Q: What does LAK on r²SCAN geometries give for an O atom (bonded to 3 In and 1 Ga; 2.44 Å from the defect) at interstitial H (charge -1; as H on metal; nearest metals Ga at 1.7 Å, In at 1.9 Å, Zn at 2.2 Å, Ga at 3.0 Å and In at 3.4 Å) in amorphous In-Ga-Zn oxide (In:Ga:Zn = 3:1:2) (remark: such values missed their lab check; a learned potential made the glass; the structure isn't a minimum in HSE06; usually not the lowest form at this charge)?
A: The oxygen-17 quadrupolar coupling C_Q is -1.62 MHz.

Task: estimate the DFT-r2SCAN result for an O atom (bonded to 2 In and 1 Ga at 1.83 to 2.11 Å) (the lower in coupling of 2 such) in amorphous In-Ga oxide (In:Ga = 3:1) (defect-free, quenched sample 2) (remark: such values missed their lab check; a learned potential made the glass).
Answer: oxygen-17 quadrupolar coupling C_Q 5.20 MHz and quadrupolar asymmetry parameter ηQ 0.49

Task: estimate the LAK on r²SCAN geometries result for an O atom (bonded to 2 In and 1 Ga at 1.91 to 2.12 Å) in amorphous indium gallium zinc oxide with an atomic ratio of In:Ga:Zn = 4:1:1 (defect-free, quenched sample 4) (remark: such values missed their lab check; a learned potential made the glass).
Answer: oxygen-17 quadrupolar coupling C_Q 3.05 MHz

Q: What does LAK on r²SCAN geometries give for an O atom (bonded to 2 In and 1 Ga; 2.93 Å from the defect) at an O vacancy (charge +2; the missing O was bonded to 1 In and 3 Zn; nearest metals Zn at 2.1 Å, In at 2.2 Å, Zn at 2.7 Å, Zn at 2.8 Å and Ga at 3.3 Å) in low-density a-InGaZnO4 (ρ = 5.53 g/cm³) (remark: such values missed their lab check; a learned potential made the glass)?
A: The oxygen-17 quadrupolar coupling C_Q is 4.80 MHz.

Task: estimate the HSE06 on r²SCAN geometries result for an O atom (bonded to 2 In and 1 Zn at 1.95 to 2.16 Å) in amorphous indium gallium zinc oxide with an atomic ratio of In:Ga:Zn = 2:1:1 (defect-free, quenched sample 3) (remark: such values missed their lab check; a learned potential made the glass).
Answer: oxygen-17 quadrupolar coupling C_Q 2.16 MHz

Task: estimate the LAK on r²SCAN geometries result for an O atom (neighbours Ga at 1.91 Å (which has 4 O), Ga at 1.95 Å (4 O), Zn at 2.01 Å (4 O), In at 2.29 Å (5 O); 2.62 Å from the defect) at an O vacancy (charge 0; the missing O was bonded to 2 In, 1 Ga and 1 Zn; nearest metals In at 1.4 Å, Ga at 1.6 Å, In at 2.5 Å, Zn at 2.6 Å and Ga at 3.7 Å) in amorphous indium gallium zinc oxide with an atomic ratio of In:Ga:Zn = 1:3:2 (remark: such values missed their lab check; a learned potential made the glass).
Answer: oxygen-17 quadrupolar coupling C_Q -1.55 MHz and quadrupolar asymmetry parameter ηQ 0.74

Task: estimate the LAK on r²SCAN geometries result for an O atom (bonded to 2 In and 2 Zn; 3.54 Å from the defect) at interstitial H (charge -1; as H on metal; nearest metals Zn at 1.7 Å, Zn at 1.7 Å, Zn at 2.7 Å, In at 2.9 Å and Zn at 3.0 Å) in amorphous indium gallium zinc oxide with an atomic ratio of In:Ga:Zn = 1:1:2 (remark: such values missed their lab check; a learned potential made the glass; usually not the lowest form at this charge).
Answer: oxygen-17 quadrupolar coupling C_Q 4.08 MHz

Task: estimate the LAK on r²SCAN geometries result for an O atom (bonded to 2 In, 1 Ga and 1 Zn at 1.86 to 2.23 Å) in amorphous In-Ga-Zn oxide (In:Ga:Zn = 2:2:1) (defect-free, quenched sample 1) (remark: such values missed their lab check; a learned potential made the glass).
Answer: oxygen-17 quadrupolar coupling C_Q 0.97 MHz

Task: estimate the LAK on r²SCAN geometries result for an O atom (bonded to 2 In and 1 Ga at 1.83 to 2.20 Å) in amorphous In-Ga-Zn oxide (In:Ga:Zn = 1:2:1) (defect-free, quenched sample 3) (remark: such values missed their lab check; a learned potential made the glass).
Answer: oxygen-17 quadrupolar coupling C_Q 3.93 MHz

Task: estimate the HSE06 on r²SCAN geometries result for an O atom (neighbours In at 2.15 Å (which has 5 O), In at 2.25 Å (6 O), In at 2.30 Å (5 O), In at 2.44 Å (6 O); 2.31 Å from the defect) at interstitial H (charge -1; as H on metal; nearest metals In at 1.7 Å, In at 1.9 Å, In at 2.7 Å, In at 2.8 Å and In at 3.4 Å) in amorphous In-Zn oxide (In:Zn = 1:1) (remark: such values missed their lab check; a learned potential made the glass; usually not the lowest form at this charge).
Answer: oxygen-17 quadrupolar coupling C_Q 2.75 MHz and quadrupolar asymmetry parameter ηQ 0.35

Q: What does HSE06 on r²SCAN geometries give for an O atom (bonded to 3 Ga at 1.95 to 2.06 Å) in amorphous Ga2O3 (defect-free, quenched sample 3) (remark: such values missed their lab check; a learned potential made the glass)?
A: The oxygen-17 quadrupolar coupling C_Q is 3.78 MHz.

Task: estimate the LAK on r²SCAN geometries result for an O atom (bonded to 3 Ga at 1.85 to 1.98 Å) (the lower in coupling of 2 such) in amorphous In-Ga oxide (In:Ga = 1:5) (defect-free, quenched sample 1) (remark: such values missed their lab check; a learned potential made the glass).
Answer: oxygen-17 quadrupolar coupling C_Q 4.71 MHz

Q: What does HSE06 on r²SCAN geometries give for an O atom (bonded to 2 In and 1 Zn; 3.17 Å from the defect) at interstitial H (charge +1; as a hydroxyl; nearest metals Zn at 2.4 Å, In at 2.4 Å, In at 2.7 Å, In at 2.8 Å and In at 3.0 Å) in amorphous In-Ga-Zn oxide (In:Ga:Zn = 4:2:3) (remark: such values missed their lab check; a learned potential made the glass)?
A: The oxygen-17 quadrupolar coupling C_Q is -5.73 MHz.

Q: What does r²SCAN with semicore states give for an O atom (bonded to 3 In and 1 Zn at 2.09 to 2.28 Å) in amorphous indium gallium zinc oxide with an atomic ratio of In:Ga:Zn = 5:1:6 (defect-free, quenched sample 3) (remark: such values missed their lab check; a learned potential made the glass)?
A: The oxygen-17 quadrupolar coupling C_Q is -1.17 MHz.

Task: estimate the LAK on r²SCAN geometries result for an O atom (bonded to 3 In; 3.45 Å from the defect) at an O vacancy (charge 0; the missing O was bonded to 4 In; nearest metals In at 1.9 Å, In at 2.0 Å, In at 2.6 Å, In at 2.6 Å and In at 3.6 Å) in amorphous indium gallium zinc oxide with an atomic ratio of In:Ga:Zn = 3:1:1 (remark: such values missed their lab check; a learned potential made the glass).
Answer: oxygen-17 quadrupolar coupling C_Q 4.20 MHz

Q: What does r²SCAN with semicore states give for an O atom (bonded to 1 Ga and 2 Zn at 1.79 to 2.00 Å) in amorphous indium gallium zinc oxide with an atomic ratio of In:Ga:Zn = 1:3:6 (defect-free, quenched sample 2) (remark: such values missed their lab check; a learned potential made the glass)?
A: The oxygen-17 quadrupolar coupling C_Q is 4.95 MHz.